Simulation summary

Task: estimate the r²SCAN+rVV10 shifted to the HSE06 gap result for Cs2O2Br (C2/m).
Answer: calculated absorption onset relative to the band gap 1.51 eV, photon energy at which the direct absorption coefficient reaches 10 μm⁻¹ 6.55 eV, direct-transition absorption coefficient α(589 nm) 0.00 per μm and ideal solar cell efficiency η (thickness L = 0.5 μm, direct absorption) 0.3 %

Q: What does r²SCAN+rVV10 shifted to the HSE06 gap give for CuRb2ICl3 (Aea2)?
A: The calculated absorption onset relative to the band gap is 0.13 eV, the photon energy at which the direct absorption coefficient reaches 10 μm⁻¹ is 2.76 eV, the direct-transition absorption coefficient α(589 nm) is 0.00 per μm and the ideal solar cell efficiency η (thickness L = 0.5 μm, direct absorption) is 12.0 %.

Task: estimate the r²SCAN+U shifted to the HSE06 gap result for Mn2CrTi3P6O24 (R3).
Answer: calculated absorption onset relative to the band gap 0.00 eV, photon energy at which the direct absorption coefficient reaches 10 μm⁻¹ 1.62 eV, direct-transition absorption coefficient α(589 nm) 0.00 per μm and ideal solar cell efficiency η (thickness L = 0.5 μm, direct absorption) 11.1 %

Q: What does r²SCAN+rVV10 shifted to the HSE06 gap give for LiPuI3 (P21/m)?
A: The calculated absorption onset relative to the band gap is 0.00 eV, the photon energy at which the direct absorption coefficient reaches 10 μm⁻¹ is 0.53 eV, the direct-transition absorption coefficient α(589 nm) is 5.9 per μm and the ideal solar cell efficiency η (thickness L = 0.5 μm, direct absorption) is 13.3 %.

Q: What does r²SCAN shifted to the HSE06 gap give for Ir2TaYSb2 (Pmn21)?
A: The calculated absorption onset relative to the band gap is 0.48 eV, the photon energy at which the direct absorption coefficient reaches 10 μm⁻¹ is 2.16 eV, the direct-transition absorption coefficient α(589 nm) is 7.3 per μm and the ideal solar cell efficiency η (thickness L = 0.5 μm, direct absorption) is 18.4 %.

Q: What does r²SCAN+rVV10 shifted to the HSE06 gap give for BiHgI (C2/m)?
A: The calculated absorption onset relative to the band gap is 0.27 eV, the photon energy at which the direct absorption coefficient reaches 10 μm⁻¹ is 1.85 eV, the direct-transition absorption coefficient α(589 nm) is 14 per μm and the ideal solar cell efficiency η (thickness L = 0.5 μm, direct absorption) is 22.7 %.

Q: What does r²SCAN shifted to the HSE06 gap with spin–orbit coupling give for ZrAuRbTe3 (P21/m)?
A: The calculated absorption onset relative to the band gap is 0.34 eV, the photon energy at which the direct absorption coefficient reaches 10 μm⁻¹ is 1.91 eV, the direct-transition absorption coefficient α(589 nm) is 15 per μm and the ideal solar cell efficiency η (thickness L = 0.5 μm, direct absorption) is 7.6 %.

Q: What does r²SCAN shifted to the HSE06 gap give for CrGa2InS6 (C2/c)?
A: The calculated absorption onset relative to the band gap is 0.23 eV, the photon energy at which the direct absorption coefficient reaches 10 μm⁻¹ is 2.89 eV, the direct-transition absorption coefficient α(589 nm) is 0.096 per μm and the ideal solar cell efficiency η (thickness L = 0.5 μm, direct absorption) is 15.6 %.